First-principles data

CuZnO₂ [P-4m2] | DFT (LDA) (remark: doubtful: it includes the strain energy of another functional's geometry) | formation energy -1.06 eV per atom
C15 ScAl2 [Fd-3m], +1.5% uniaxial strain along [111], other dimensions held | DFT (PBE) | calculated band gap 0.00 eV [lab value: unstrained ScAl2 (C15 (Cu2Mg type), Fd-3m): band gap = 0 eV (a metal, no gap)]
Ga2Te3 [Cc] | DFT (LDA) | hole mass (harmonic mean over directions) 0.172 m_e [lab value: Ga2Te3 (α, cubic, F-43m): hole mass = 0.23 m_e]
Pb2ZrTiO6 [P4/mmm] | DFT (PBE) (remark: doubtful) | mean electron effective mass 0.75 electron masses
rutile SnO2 [P42/mnm] | r2SCAN+D3(BJ) | lowest optical phonon at the zone centre (negative if imaginary) 112.7 cm⁻¹
WMo [Cmme], at 3 GPa | vdW-DF-cx | density of states within about 0.2 eV of the Fermi level 0.553 states/eV per atom | mean Fermi velocity 7.433 10⁵ m/s
SnGe6Pb [Pm] | DFT (r2SCAN) (remark: doubtful) | density of states within about 0.2 eV of the Fermi level 0.074 states/eV per atom
cadmium dichloride [Pnnm], in the unit cell of CaCl₂ | DFT (PBEsol) | mean distance to the nearest neighbour 2.674 Å | mean distance from the Cd site to its 6 nearest neighbours 2.703 Å
lutetium(III) oxide [P-3m1], in the unit cell of La₂O₃ | DFT (PBEsol) | mean distance to the nearest neighbour 2.368 Å | mean distance from the Lu site to its 7 nearest neighbours 2.506 Å
Li₂TaNbO₆ [C2], -0.75% (001) biaxial strain | DFT (r2SCAN) | calculated band gap 4.23 eV
Sc2TaNbO8 [I-4] | PBE0 | calculated smallest direct gap 6.107 eV
ScGe₂SbTe₅ [P3m1], at 6 GPa | rev-vdW-DF2 | lattice constant a 4.063 Å | lattice constant c 16.50 Å | density 6.689 g/cm³ | mean distance to the nearest neighbour 2.857 Å | shortest distance from Te to its first shell of neighbours 2.822 Å | longest distance from Te to its first shell of neighbours 3.159 Å
WMo2N3 [Cmc21], at 5 GPa | DFT (r2SCAN) | volume 9.9 Å³ per atom
CrW₂CN₂ [Amm2], [100] axis strained uniaxially by +0.5% | PET-OMat-S (machine-learned potential) | energy relative to the unstrained cell 0.558 meV/atom | uniaxial stress, positive in tension 3.671 GPa
γ-Zn3P2O8 [P21/c], +2% uniaxial strain along [010], other dimensions held | DFT (PBEsol) | energy relative to the unstrained cell 1.165 meV/atom | uniaxial stress, positive in tension 1.909 GPa
TiMo [Cmmm], -0.5% uniaxial strain along [010] | DFT (LDA) | lowest optical phonon at the zone centre (negative if imaginary) 182.9 cm⁻¹